{"compound": "Rb₃Nb₂S₁₁", "space_group": "P2₁/c", "method": "HSEsol", "calculated electronic band gap [eV]": 2.42}
{"compound": "Ca₂ZrO₃", "space_group": "C2/m", "method": "DFT (r2SCAN)", "ρ_calc [g cm⁻³]": 4.36, "formation energy with respect to competing phases [meV atom⁻¹]": 61, "energy of cohesion [eV per atom]": 6.12, "Fermi-level density of states [per eV per atom]": 0.12}
{"compound": "TaCrC", "space_group": "P4/nmm", "system": "without spin polarization", "method": "DFT (r2SCAN)", "ρ_calc [g cm⁻³]": 11.88, "energy of cohesion [eV per atom]": 6.62, "Fermi-level density of states [per eV per atom]": 0.454}
{"compound": "MoO₂", "space_group": "P6₃/mmc", "method": "r2SCAN+rVV10", "net magnetization [μ_B/atom]": 0.00}
{"compound": "Y₂Rh₃AuHg₂", "space_group": "Pmmm", "method": "r2SCAN+rVV10", "compression modulus [GPa]": 138}
{"compound": "Mn₅PdPt₄", "space_group": "C2/m", "system": "(111̄) surface plane", "method": "DFT (r2SCAN)", "surface energy γ [J m⁻²]": 2.00}
{"compound": "TiGeMoS₄", "space_group": "P3m1", "method": "r2SCAN+rVV10", "E_f [eV per atom]": -0.93}
{"compound": "MgHgTe2", "space_group": "I-42d", "method": "r2SCAN+rVV10", "ρ_calc [g cm⁻³]": 5.86, "formation energy with respect to competing phases [meV atom⁻¹]": 15, "energy of cohesion [eV per atom]": 2.47}